Computed values

Task: estimate the r2SCAN+SOC result for the neutral point defect Bi$_{i}$ in Bi$_{2}$PbPo$_{4}$ (R$\bar{3}$m) (28-atom cell, μ$_{i}$ = μ$_{i}$(pure element)) (remark: doubtful: it includes the strain energy of another functional's geometry).
Answer: E$_{f}$ 1.12 eV

Q: What does r2SCAN meta-GGA give for the point defect Ni$_{Cu}$ in orthorhombic CuGeO$_{3}$ (1 of 6 replaced) (remark: not the ground state; doubtful: it includes the strain energy of another functional's geometry)?
A: The substitution energy is -0.53 eV.

Task: estimate the SCAN+rVV10 result for Al$_{4}$Ni$_{2}$TaTi (Pmm2).
Answer: atomic volume 14.0 A^3/atom

Q: What does r2SCAN meta-GGA give for a neutral La vacancy (7-fold site) in La3Pd4 (P21/m) (28-atom cell)?
A: The average outward displacement of the defect's nearest neighbors is -0.218 angstrom and the maximum host-atom displacement Δr$_{max}$ is 0.706 angstrom.

Q: What does r2SCAN+SOC give for the (10-10) surface of Au5CuSn6 (P-31m) (12.9 Å film) (remark: doubtful: it includes the strain energy of another functional's geometry)?
A: The surface energy per unit area is 0.70 J m-2.

Task: estimate the MGGAC result for Li$_{4}$NaNBr$_{2}$ (R$\bar{3}$m).
Answer: calculated energy gap 2.75 eV

Q: What does DD-PBE0 give for In5Al3P7As (R3m)?
A: The calculated widest band gap in the vicinity of the Fermi level is 1.279 eV and the calculated gap between the highest occupied and lowest unoccupied levels is 1.279 eV.

Q: What does r2SCAN meta-GGA give for the (001) facet of W$_{6}$Ta$_{5}$Ti (Immm) (6.8-Å-thick slab)?
A: The surface energy per unit area is 3.09 J m-2.

Q: What does HSE06 hybrid DFT give for the point defect P$_{N}$ (site 4 of 4) in GaIn$_{5}$N$_{6}$ (R3) (1 of 12 replaced)?
A: The calculated widest band gap in the vicinity of the Fermi level is 0.586 eV and the calculated gap between the highest occupied and lowest unoccupied levels is 0.586 eV.

Q: What does PBEsol+DMFT give for the neutral point defect Zr$_{Hf}$ in FeMnZrHf (F$\bar{4}$3m) (supercell size: 32 atoms)?
A: The largest persistent d-electron local moment in the paramagnet is 0.517 μB and the max. d-shell μ$_{inst}$ is 1.899 μB.

Task: estimate the r2SCAN meta-GGA result for Au substituting for Mg (14-fold site) in BaMg6Al2 (P4/mmm) (2.08% Au).
Answer: a-axis length 4.813 angstrom, cell parameter along the c axis 9.698 angstrom, average distance from the dopant site to its 14 nearest neighbors 3.194 angstrom and relative change in volume per atom -0.979 %

Q: What does DFT (PBEsol) give for the point defect Cd$_{Au}$ in AuCs$_{5}$As$_{2}$ (R$\bar{3}$m) (1 of 4 replaced) (remark: doubtful)?
A: The substitution energy is 1.04 eV.

Q: What does TASK give for the point defect Ba$_{Eu}$ in InPt$_{4}$Eu (F$\bar{4}$3m) (1 of 4 replaced)?
A: The electronic DOS in a window of about ±0.4 eV centered on the Fermi energy is 1.213 states/eV per atom, the spin polarization ratio near the Fermi energy is 74.59 %, the total magnetization of the cell is 20.07 μB and the largest atomic spin magnetic moment is 6.445 μB.

Task: estimate the r2SCAN+D3(BJ) result for a sheet of AgPbI3 (Cmc21) (2 layers) (remark: doubtful: the result may have an error that comes from the set-up or the analysis).
Answer: average electron effective mass 0.46 mₑ

Q: What does PET-MAD-S 1.6 (machine-learned potential) give for AgCa$_{2}$C (Cmcm)?
A: The bulk modulus K is 45 GPa.

Q: What does DFT (PBEsol) give for InCuSeS (Cc)?
A: The atomic volume is 22.3 A^3/atom.